First-principles data

At the r²SCAN level, AlV2O4 in Fd-3m shows an elastic shear modulus of 91 GPa and an E-modulus of 239 GPa. At the r²SCAN level, NiCu₃ in Pm3̄m shows an elastic shear modulus of 59 GPa and an E-modulus of 159 GPa. At the r²SCAN level, m-Nb₁₂O₂₉ shows an elastic shear modulus of 63 GPa and an E-modulus of 168 GPa. At the r²SCAN level, MnRhAl₂ in P4/mmm shows an elastic shear modulus of 95 GPa and an E-modulus of 229 GPa.